Simulation summary

At the rev-vdW-DF2 level, the band of the C-C stretch of CH bonded to two C and Hf (the lower in wavenumber of 2 such; 2 modes per cell) at the reacting site after the step O-H* + HfCp2Cl2 → O-Hf(C5H5)2Cl* + HCl on Q³ α-cristobalite SiO2(101) surface (4.9 SiOH nm⁻²) (1.6 nm² cell) (remark: such values missed their lab check in r2SCAN+rVV10; the product may have lower forms) shows a harmonic wavenumber (intensity-weighted mean) of 1129 cm-1.